- thortveitite-type manganese pyroarsenate(110), thickness t = 15.7 Å: DFT (LDA) (remark: not the ground state) valence band maximum below the vacuum level 4.96 eV
- La4Zn3Bi8 (Fmm2), neutral Bi vacancy (site 2 of 3), 30-atom cell, from the pure elements: DFT (r2SCAN) (remark: doubtful) energy of formation 1.45 eV
- cobalt(III) chloride (R-3), sheet, layer count 1: DFT (LDA) E_vac − E_CBM 5.61 eV
- hafnium vanadium molybdenum silicide HfV2Mo3Si3 (Amm2): BEEF-vdW calculated energy band gap 0.00 eV
- CaPS3 (R-3), sheet, 1 layer: rVV10 CBM effective mass 0.67 m0
- Ga4Al3As4Sb3 (P1), Ge on the As site (Ge_As) (site 3 of 4), 1-in-8 replacement: DFT (r2SCAN) ΔE_sub 1.33 eV
- Ta3WMo2N4 (P4mm): DFT (r2SCAN) density of electronic states g(E) within roughly 0.4 eV on either side of the Fermi level 0.303 states/eV per atom
- lead hafnium tin oxide Pb3Hf2SnO9 (P3m1), S on the O site (S_O) (site 2 of 3), 1-in-18 replacement: DFT (r2SCAN) (remark: doubtful) ΔE_sub 3.13 eV
- ordered Sr2Al0.5Ga2.5 (Amm2): PET-OMAD-S (machine-learned potential) compression modulus 34 GPa
- InSbS (C2/m), Te substituting for S, 1 in 12: r2SCAN+D3(BJ) length of lattice vector a 12.39 Å, b lattice parameter 4.005 Å, length of lattice vector c 7.888 Å, average bond length at the dopant site (3 nearest neighbors) 2.857 Å, relative change in volume per atom 1.804 %
- Mg8O2AsS5 (P1), dopants close together: DFT-PBEsol pair interaction energy (negative = attractive) -1.466 eV
- Sc4InAlN6 (Pm), neutral N vacancy (next to 2 Al, 1 In and 3 Sc), 24-atom cell, from the pure elements: DFT-PBEsol energy of formation 2.92 eV
- iron ruthenium silver oxide FeRuAg2O8 (I-4): hybrid DFT (HSE06) magnetic moment per atom 0.17 Bohr magnetons per atom
- yttrium telluride Y5Te (P4/mmm): DFT (r2SCAN) length of lattice vector a 3.888 Å, length of lattice vector c 12.29 Å
- In2GaSb3 (P3m1), B substituting for Ga (site 1 of 2), 1 in 8: r2SCAN+SOC ΔE_sub 2.52 eV
- Pt2SSe2Te (Pm), P on the Te site (P_Te) (site 2 of 2), 1-in-4 replacement: rVV10 ΔE_sub 0.21 eV
- zirconium iron antimonide Zr5FeSb3 (P6_3/mcm), Ni on the Fe site (Ni_Fe), 1-in-4 replacement: hybrid DFT (HSE06) (remark: doubtful) ΔE_sub -0.83 eV
- Cu3SbS4 (Pmn2_1), Si on the Cu site (Si_Cu) (site 1 of 2), 1-in-12 replacement: DFT (LDA) density of electronic states g(E) within roughly 0.4 eV on either side of the Fermi level 0.446 states/eV per atom
- LiCNS (Pnma): hybrid DFT (HSE06) calculated Eg^dir 5.114 eV
- iridium platinum germanide IrPt3Ge4 (Pm), neutral Pt vacancy defect (v_Pt) (site 2 of 3), supercell size: 32 atoms: DFT (r2SCAN) mean radial displacement of the defect's first coordination shell (positive outward) -0.068 Å, maximum host-atom displacement 0.159 Å
- Pd6AuSn12 (R-3), neutral Pd vacancy, 38-atom cell, from the pure elements: MACE-MPA-0 (machine-learned potential) energy of formation 1.48 eV
- sodium silver chloride Na2AgCl3 (Immm): hybrid DFT (HSE06) length of lattice vector a 4.000 Å, b lattice parameter 5.626 Å, length of lattice vector c 11.91 Å, calculated density 3.225 g/cc, mean distance to the closest neighbouring atom 2.808 Å, shortest interatomic distance 2.807 Å
- ordered LaIn0.5Ga0.5 (P4/mmm), Cu on the Ga site (Cu_Ga), 1-in-8 replacement: DFT-PBEsol ΔE_sub 1.09 eV
- intermetallic PdAuSn4 (P4/mmm), Sb on the Sn site (Sb_Sn), 1-in-16 replacement: DFT-PBEsol ΔE_sub 0.30 eV
- Rh2NiAl4 (R-3m): HSE03 density of electronic states g(E) within roughly 0.4 eV on either side of the Fermi level 0.265 states/eV per atom
- titanium germanide Ti2Ge (I4/mmm), Pb on the Ge site (Pb_Ge), 1-in-10 replacement: DFT (r2SCAN) ΔE_sub 1.85 eV
- intermetallic Ba3Au2In7 (R-3m), Ga on the Au site (Ga_Au), dopant: Ga, 25%: DFT (r2SCAN) density of electronic states g(E) within roughly 0.4 eV on either side of the Fermi level 0.428 states/eV per atom
- intermetallic Hf4CuZn3(110) (P4/mmm), thickness t = 4.6 Å: hybrid DFT (HSE06) (remark: doubtful: it includes the strain energy of another functional's geometry) E_surf 1.89 J/m²
- intermetallic Ca3Pt4Zn7 (P-1), Cd on the Zn site (Cd_Zn) (next to 3 Pt and 5 Zn), 1-in-14 replacement: rev-vdW-DF2 density of electronic states g(E) within roughly 0.4 eV on either side of the Fermi level 0.380 states/eV per atom
- intermetallic MgZr4Rh5(110) (P4/mmm), thickness t = 9.2 Å: DFT (r2SCAN) density of electronic states g(E) within roughly 0.2 eV on either side of the Fermi level 0.522 states/eV per atom
- Heusler HfCo2Ga, neutral antisite Co on the Ga sublattice (Co_Ga), 32-atom simulation cell, with respect to the elemental phases: DFT (r2SCAN) energy of formation 1.27 eV
- MnGa2S2Se2 (P1), neutral native S interstitial (S_i), supercell size: 35 atoms: DFT-PBEsol net μ_spin per cell 25 μB, maximum site-projected spin moment 4.150 μB